Calculated properties

cubic Ca₃AsSb [Pm3̄m]; GGA-PBEsol; cell length a 5.424 Å; density 3.298 g/cm3; average nearest-neighbor distance 2.937 Å; average nearest-neighbor distance around As (CN = 6) 2.712 Å
AuAg, (112̄0) slab, around 9 Å thick, {110} surface in the parent cubic setting; GGA-PBE; cell length a 5.064 Å; lattice constant b 5.109 Å; average nearest-neighbor distance 2.844 Å; thickness t measured between outermost atomic centres 7.282 Å
In4TeSe2S [P3m1], Br substituting for Se (site 2 of 2), 1 in 8; PBE+D3(BJ); cell length a 4.092 Å; length of lattice vector c 16.64 Å; mean dopant–neighbour distance over the 3 closest atoms 2.848 Å; per-atom volume change ΔV/V0 0.863 %
tetragonal Cd₅Se₂Te₃ [I4̄m2], Sb incorporated on the Cd sublattice (next to 4 Te), Sb doping level: 10%; GGA-PBE; cell length a 4.558 Å; length of lattice vector c 33.14 Å; mean dopant–neighbour distance over the 4 closest atoms 3.067 Å; per-atom volume change ΔV/V0 2.575 %